Task: estimate the DFT-LDA result for wurtzite ZnO with Mg on 50% of the cation sites ((0001) film at -1% biaxial strain, one quasi-random Zn24Mg24O48 cell, lowest unconstrained path found for polarization reversal in 48 formula units) (remark: not checked against measurements).
Answer: barrier height for polarization switching 62.3 meV per formula unit

Task: estimate the HSE06 on r²SCAN+rVV10 geometries result for polar orthorhombic ZrO2 (space group 29) with cation-site Mn at 6.25% and compensating O vacancies on 3.12% of the O sublattice (stress-free, one Zr30Mn2O62 SQS, homogeneous ferroelectric reversal, oxygen shifting across the cation planes via the Pbcm phase) (remark: not checked against measurements).
Answer: barrier height for polarization switching 150.0 meV per formula unit

Task: estimate the DFT-LDA result for wurtzite-type AlN with erbium substituted on 50% of the cation sites (stress-free, one Al24Er24N48 SQS, most favourable unconstrained ferroelectric reversal path identified in a cell of 48 f.u.) (remark: not checked against measurements).
Answer: barrier height for polarization switching 40.0 meV per formula unit

Q: What does GGA-PBEsol give for wurtzite-type Al0.75Sc0.25N with gadolinium substituted on 8.33% of the cation sites (0 GPa, one Al32Sc12Gd4N48 quasirandom supercell, spatially uniform +P to −P switching through P6_3/mmc) (remark: not checked against measurements)?
A: The barrier height for polarization switching is 102.9 meV per formula unit and the end-point energy difference of the switching path (final minus initial) at fixed dopant arrangement is 13.8 meV per formula unit.

Task: estimate the HSE06 on r²SCAN+rVV10 geometries result for polar o-Hf0.5Zr0.5O2 with 6.25% of the cations replaced by Ge ((001) thin film, 0% epitaxial strain, one Hf15Zr15Ge2O64 SQS supercell, lowest unconstrained path found for ferroelectric switching of 32 f.u.) (remark: not checked against measurements).
Answer: barrier height for polarization switching 15.7 meV per formula unit

Task: estimate the GGA-PBEsol result for scandium-doped wurtzite AlN (33.3% of cation sites) with dopants only in alternate basal planes (stress-free Al32Sc16N48 supercell, lowest-barrier unconstrained polarization reversal pathway found in 48 f.u.) (remark: not checked against measurements).
Answer: barrier height for polarization switching 70.1 meV per formula unit

Task: estimate the r²SCAN result for polar orthorhombic HfO2 (space group 29) with cation-site Al at 6.25% and compensating O vacancies on 1.56% of the O sublattice (uniform switching with polar-spacer interchange, (111) film, ε_biax = 0%, one quasirandom Hf30Al2O63 cell) (remark: not checked against measurements; another path to the same state is lower).
Answer: barrier height for polarization switching 42.7 meV per formula unit

Q: What does r²SCAN give for Pca2₁ ZrO2 (-1% biaxially strained (111) film, homogeneous polarization reversal by polar/spacer layer interchange) (remark: not checked against measurements)?
A: The barrier height for polarization switching is 39.2 meV per formula unit and the ferroelectric polarization Ps along c, half of the total reversal 2P_s is 54.1 μC/cm².